formula, symmetry, case, functional, "lowest phonon frequency (over a small supercell's wavevectors without the translations, negative if imaginary, at 5% tensile strain) [THz]"
V, Im-3m, "under uniaxial tension along [100], all other stress components relaxed", r2SCAN, 2.38